Computed values

| Compound | Space group | Case | Theory | Interatomic distance of the most elongated Al-N neighbor pair at 0% applied shear strain [angstrom] | Interatomic distance of the most elongated Al-N neighbor pair at 1.4% applied shear strain [angstrom] | Interatomic distance of the most elongated Al-N neighbor pair at 3.5% applied shear strain [angstrom] | Interatomic distance of the most elongated Al-N neighbor pair at 7% applied shear strain [angstrom] | Interatomic distance of the most elongated Al-N neighbor pair at 10.5% applied shear strain [angstrom] | Interatomic distance of the most elongated Al-N neighbor pair at 14% applied shear strain [angstrom] |
|---|---|---|---|---|---|---|---|---|---|
| aluminum nitride (AlN) | P63mc | ordered alloy with Mg on 1 of 8 Al sites, hexagonal wurtzite, P3m1-symmetric Al7MgN8 cell with no net charge, shear deformation in the (10-10)[-12-10] system, otherwise stress-free | r2SCAN meta-GGA | 1.870 | 1.885 | 1.896 | 1.909 | 1.920 | 1.930 |